Simulation summary

low-density a-InGaZnO4 (ρ = 4.75 g/cm³), Ga atom (neighbours O at 1.85, 1.91 and 1.96 Å; H at 1.54 Å; nearest metal Zn at 3.19 Å; 1.54 Å from the defect) at interstitial H (charge -1; as H on metal; nearest metals Ga at 1.5 Å, Ga at 3.6 Å, Ga at 3.6 Å and Zn at 3.9 Å) | LAK ΔSCF on r²SCAN geometries (remark: not checked against measurements; a learned potential made the glass; usually not the lowest form at this charge; without the cell's charged background, about 0.2 eV higher per unit of positive charge) | Ga 2p core-level binding energy shift relative to the Ga average in the defect-free film -0.10 eV